With DFT-LDA, we obtain for Au substituting for In (site 2 of 2) in ε-InSe in P-6m2 (1 in 16) (remark: doubtful: it includes the strain energy of another functional's geometry) a substitution energy of 1.7 eV.

Calculations on the AgZrMg (110) surface in P4/nmm (11.6 Å film) with r2SCAN meta-GGA yield a density of states N(E) averaged over approximately EF ± 0.2 eV of 0.716 states/eV per atom.

Calculations on a two-dimensional (2D) nanosheet of BiSc2SbTe6 in Pm (2 layers) with HSE06 hybrid DFT (remark: doubtful) yield an electron affinity (EA) of 5.7 eV.

Calculations on the In4N3As (11-20) surface in P3m1 (7.3 Å film) with HSE06 hybrid DFT yield a calculated minimum vertical band gap of 0.709 eV.

With HSE03, we obtain for Nb5Cr4Fe in P4/mmm a magnetic moment of 0.4 μB/atom.

With HSE06 hybrid DFT, we obtain for neutral antisite Co on the Ni sublattice (Co_Ni) (next to 2 Co, 6 Fe and 4 Ni) in Ni3CoFe2 in Cmmm (36-atom cell) a density of states N(E) averaged over approximately EF ± 0.4 eV of 0.293 states/eV per atom, a DOS spin polarization near EF of -21.36 %, a total spin moment ms of the cell of 61.85 Bohr magnetons and a max. atomic spin moment ms of 3.320 Bohr magnetons.

Calculations on the Al5PdCo4 (101) surface in P4/mmm (11.0 Å film) with DFT (PBEsol) yield a density of states N(E) averaged over approximately EF ± 0.2 eV of 0.603 states/eV per atom, a DOS spin polarization near EF of -16.46 % and a max. atomic spin moment ms of 1.343 Bohr magnetons.

With HSE06 hybrid DFT, we obtain for HfAgCuIn in F-43m a calculated bandgap of 0.0 eV.

With DFT (PBEsol), we obtain for a neutral vacant Mg site (Va_Mg) (site 1 of 4) in ZnCdMg2O4 in Pm (32-atom cell) a total spin moment ms of the cell of 1.983 Bohr magnetons and a max. atomic spin moment ms of 0.438 Bohr magnetons.

Calculations on Ni2WTiSi2 in P2_1/m with SevenNet-0 (machine-learned potential) yield a wavenumber of the lowest-lying optical phonon at the Brillouin zone centre (negative if imaginary) of 71.21 1/cm.

Calculations on the Cd5S4Se (100) surface in I-4 (4.6 Å film) with DFT (PBEsol) yield a specific surface energy of 0.6 J m-2.

Calculations on a neutral H interstitial defect (H_i) in In6Zr in Fm-3m (28-atom cell) with r²SCAN+rVV10 yield a density of states N(E) averaged over approximately EF ± 0.4 eV of 0.489 states/eV per atom.

Calculations on a Hf-on-Ca substitution (Hf_Ca) in Al2LaCaSi2 in P-3m1 (1 in 4) with LDA+SOC yield a density of states N(E) averaged over approximately EF ± 0.4 eV of 0.378 states/eV per atom.

Calculations on RhU2C2 in I4/mmm with r2SCAN meta-GGA yield a magnetic moment of 0.5 μB/atom.

With DFT (PBEsol), we obtain for a neutral Zn vacancy (site 2 of 4) in Mg3RhZn8 in Cm (36-atom cell) a density of states N(E) averaged over approximately EF ± 0.4 eV of 0.244 states/eV per atom.

With r2SCAN meta-GGA, we obtain for the NiMg5 (110) surface in P4/mmm (4.4 Å film) a specific surface energy of 0.9 J m-2.

Calculations on the (110) surface of W8Mo in I4/mmm (6.7 Å film) with r2SCAN meta-GGA yield a specific surface energy of 3.6 J m-2.

With PET-OMat-S (machine-learned potential), we obtain for Nb6IrAu in Pm-3 a volume per atom of 18 Å^3/atom.

With r2SCAN meta-GGA, we obtain for the Cu2MgBa (11-20) surface in R-3m (9.0 Å film) a work function of 2.9 eV.

Calculations on a neutral vacant Pd site (Va_Pd) in Cu5AgPd2 in I4/mmm (32-atom cell) with DFT (PBEsol) yield a density of states N(E) averaged over approximately EF ± 0.4 eV of 0.343 states/eV per atom.

With DFT (PBEsol), we obtain for an O-on-N substitution (O_N) (site 2 of 4) in TiHf6N7 in R-3m (14.3% O) a density of states N(E) averaged over approximately EF ± 0.4 eV of 0.337 states/eV per atom.

Calculations on the neutral Te self-interstitial (Te_i) in Mo3TaSe4Te4 in P1 (24-atom cell) with rMS-RPBEl (remark: doubtful: the cells may differ in a second way, such as a distortion that only some of them made, so their differences needn't come from the stated change) yield a density of states N(E) averaged over approximately EF ± 0.4 eV of 0.242 states/eV per atom.

With HSE06 hybrid DFT, we obtain for a Ni-on-Pd substitution (Ni_Pd) (10-fold site) in SnPdSc in P-62c (1 in 12) a substitution energy of 1.0 eV.

Calculations on the Ga2Co4Ca3 (001) surface in C2/m (7.7 Å film) with PBEsol+DMFT yield a largest long-lived d-shell local moment in the paramagnetic state of 0.913 Bohr magnetons, a maximum short-time (τ = 0) d-shell moment of 1.494 Bohr magnetons and a quasiparticle mass enhancement of 2.858.